First-principles data

Task: estimate the PBEsol+D3+SOC result for Ge3C (space group P3m1) (at 12 GPa).
Answer: computed band gap 0.0 eV

Q: What does DFT-PBEsol give for orthorhombic NbTa (space group Cmmm, No. 65)?
A: The density is 12.92 g/cm³, the mean distance to the nearest neighbour is 2.836 Å, the lattice constant a is 3.274 Å, the lattice constant b is 4.632 Å, the lattice constant c is 4.641 Å and the mean distance from the Nb site to its 8 nearest neighbours is 2.838 Å.

Q: What does PET-OMAD-S (machine-learned potential) give for rhombohedral V₂Ti₅C₂N₅ (space group R3m, No. 160)?
A: The volume is 9 Å³/atom.

Task: estimate the DFT (r2SCAN) result for orthorhombic Cd₂SSe (space group I2₁2₁2₁, No. 24) (-1% (001) biaxial strain).
Answer: lattice constant a 5.950 Å, lattice constant b 5.951 Å, lattice constant c 24.37 Å, density 5.170 g/cm³, mean distance to the nearest neighbour 2.572 Å and shortest distance from S to its first shell of neighbours 2.547 Å

Task: estimate the DFT-PBE result for trigonal ZrO₂ (space group P3₁21, No. 152).
Answer: density 2.665 g/cm³, mean distance to the nearest neighbour 1.968 Å, lattice constant a 6.233 Å, lattice constant c 6.845 Å and mean distance from the Zr site to its 4 nearest neighbours 1.968 Å
Experimentally, ZrO2 (baddeleyite, P21/c) has a density of 5.82 g/cm³ (measured specific gravity, natural mineral).

Q: What does DFT-PBEsol give for trigonal Mo₂W₃HfN₆ (space group P3̄m1, No. 164) (+2% (0001) biaxial strain)?
A: The strain normal to the (0001) plane is -1.169 %.

Task: estimate the GLLB-SC result for orthorhombic Ge₂N₂O (space group Cmc2₁, No. 36) (-0.8% (001) biaxial strain).
Answer: computed band gap 4.8 eV

Q: What does DFT (r2SCAN) give for Ta5V2C6Si (space group R3m) (+1% biaxial strain in the (0001) plane)?
A: The strain normal to the (0001) plane is -0.742 %.

Task: estimate the hybrid DFT (HSE06) result for trigonal Al₄Se₃S (space group P3m1, No. 156) (uniaxial [112̄0] strain of +0.5%).
Answer: computed smallest direct gap 3.054 eV

Q: What does PET-OMAD-S (machine-learned potential) give for tetragonal Li₂ClF (space group P4/mmm, No. 123) (+3% axial strain along [100] at fixed cross-section)?
A: The lowest optical phonon at the zone centre (negative if imaginary) is -255.4 cm⁻¹.

Task: estimate the DFT (LDA) result for orthorhombic IrCo₂Si₆ (space group Immm, No. 71).
Answer: volume 13 Å³/atom

Task: estimate the DFT-PBE result for hexagonal LiKTe₂ (space group P6₃/mmc, No. 194) (at 1.5 gigapascals).
Answer: lowest optical phonon at the zone centre (negative if imaginary) -39.94 cm⁻¹